Compound  Space group  System  Functional  Remark  Result  expt.
coesite (SiO2)  C2/c  neutral O vacancy (site 3 of 5), 24-atom cell  RPBE  -  computed largest energy gap near the Fermi level 4.431 eV; computed electronic gap between occupied and empty levels 4.431 eV  undoped SiO2 (phase not stated): band gap = 9.0 eV (300 K)
cuprite cuprous oxide  -  (111)-oriented surface, film 9.8 angstroms in thickness  PBE+U+D3(BJ)  -  electron affinity χ 3.82 eV  Cu2O (cuprite, Pn-3m): electron affinity = 3.1 eV (300 K, approximate value)
iridium disulfide (IrS2)  No. 205  -  TPSS  -  density of states N(E) averaged over approximately EF ± 0.4 eV 0.658 states/eV per atom  -
Ta  Im-3m  In substituting for Ta, 1 in 32  PET-OMat-S (machine-learned potential)  -  substitutional energy 0.55 eV  -
AsCdPd5  No. 123  -  DFT (LDA)  -  density of states N(E) averaged over approximately EF ± 0.4 eV 0.364 states/eV per atom  -
Ag3Au  No. 166  -  EAM (force field)  -  volume per atom 16.9 A^3/atom  -
AlLaLu5O12Sc  No. 8  -  DFT (PBE)  doubtful: it includes the strain energy of another functional's geometry  mixing energy relative to LaLu5Al2O12 and LaLu5Sc2O12 in the Cm structure 20.48 meV/atom  -
SeZr  No. 194  lead-for-zirconium substitution, 1 out of 18  DFT (r2SCAN)  doubtful: it includes the strain energy of another functional's geometry  substitutional energy 3.31 eV  -
AlGaNP  No. 156  (11-20)-oriented surface, film 6.9 angstroms in thickness  MS2  -  electron affinity χ 3.54 eV  -
GeO4Si  No. 65  (010)-oriented surface, film 15.3 angstroms in thickness  DFT (PBE)  -  computed electronic band gap 1.95 eV  -
MnNiTi2O6  R3  neutral Ni-on-Mn antisite, 40-atom cell, from the pure elements  DFT (PBE)  -  formation energy E_f 1.75 eV  -
AgC2N2Rb  No. 148  -  revPBE  doubtful  harmonic mean of the directional hole effective masses 3.106 m_e  -
CsBiF6  R-3  -  HSE06@PBE  -  computed electronic band gap 5.07 eV  -
Ge3Si5  No. 1  aluminum-for-germanium substitution (site 1 of 3), 1 out of 12  DFT (PBE)  -  substitutional energy 0.63 eV  -
zinc thiochromite (ZnCr2S4)  No. 141  gallium-for-zinc substitution, 1 out of 4  DFT (PBE)  doubtful: the moment doesn't fit the electron count, so bands are partly filled on this k-mesh  total magnetic moment per cell 23.11 μB; largest on-site spin moment 2.837 μB  -
PdSn4  No. 68  (110)-oriented surface, film 11.2 angstroms in thickness  WC  -  vacuum work function 4.04 eV  -
cubic rubidium manganese fluoride  -  neutral manganese vacancy defect, 30-atom supercell  DFT (LDA)  -  total magnetic moment per cell 3 μB; largest on-site spin moment 4.770 μB  -
C2TiV  No. 166  (10-10)-oriented surface, film 5.2 angstroms in thickness  DFT (PBE)  -  surface formation energy 3.65 J/m2  -
C2NbTa  No. 187  (11-20)-oriented surface, film 7.6 angstroms in thickness  DFT (r2SCAN)  -  density of states N(E) averaged over approximately EF ± 0.2 eV 0.353 states/eV per atom  -
Ti2TaNbB8  Pmmm  -  DFT (PBEsol)  -  lattice constant a 3.057 Å; unit-cell parameter b 5.297 Å; unit-cell edge length c 6.460 Å; density ρ 7.240 g cm⁻³; nearest-neighbor distance averaged over all atoms 1.974 Å; average distance d_avg from Ti to the 12 nearest atoms 2.359 Å  -
MoS2Te2W  No. 6  2D sheet, 1-layer slab  optB86b-vdW  doubtful: it includes the strain energy of another functional's geometry  formation energy -0.42 eV atom⁻¹  -
Hf2TiC3  Cmmm  (010) surface, 6.8 Å film  DFT (PBEsol)  -  nearest-neighbor distance averaged over all atoms 2.219 Å; separation of the film's two opposite outermost atomic planes 4.550 Å; shortest nearest-neighbor distance 2.122 Å  -
AgCu  -  (001) surface slab, around 9 angstroms thick, outermost silver swapped out for indium  DFT (PBEsol)  -  computed electronic band gap 0.00 eV  -
NbS4W  No. 187  bismuth-for-niobium substitution, 1 out of 4  GFN1-xTB (tight binding)  doubtful: it relaxed to a cell whose proportions differ from the given one's by over 8%  density of states N(E) averaged over approximately EF ± 0.4 eV 0.391 states/eV per atom  -
cubic rhenium trioxide  -  neutral oxygen vacancy defect, 32-atom supercell  DFT (PBEsol)  doubtful  density of states N(E) averaged over approximately EF ± 0.4 eV 0.340 states/eV per atom  -
CoMo  -  (101) surface slab, slab thickness ca. 8 Å, Miller indices {111} in the underlying cubic lattice, Rh substitution at the outermost Co positions  LDA (VWN)  -  density of states N(E) averaged over approximately EF ± 0.2 eV 1.100 states/eV per atom  -
CdMg3S3Te  No. 156  neutral tellurium vacancy defect, 32-site supercell, all Δμ = 0 relative to the elemental phases  DFT (PBEsol)  -  formation energy E_f 2.46 eV  -
3R-copper scandium oxide  -  (10-10)-oriented surface, film 4.6 angstroms in thickness  DFT (PBEsol)  -  nearest-neighbor distance averaged over all atoms 1.877 Å; separation of the film's two opposite outermost atomic planes 5.536 Å; shortest nearest-neighbor distance 1.797 Å  -
AlGaInN3  No. 156  (11-20)-oriented surface, film 9.9 angstroms in thickness  HSE06@PBE  -  computed direct gap Eg,dir 1.971 eV  -
In2Pd  -  (010) surface slab, film thickness ca. 7 Å, Miller indices {100} in the underlying tetragonal lattice, Sn substitution at the outermost In positions  WC  doubtful  density of states N(E) averaged over approximately EF ± 0.2 eV 0.487 states/eV per atom  -
PtS2Se2Sn  No. 12  2D sheet, 2-layer stack  PBE+D3(BJ)  -  VBM depth below vacuum 5.69 eV  -
AlIr  No. 156  silicon-for-aluminum substitution (site 2 of 4), -3% (0001) epitaxial strain, dopant fraction 1/16  DFT (PBE)  -  substitutional energy 0.57 eV  -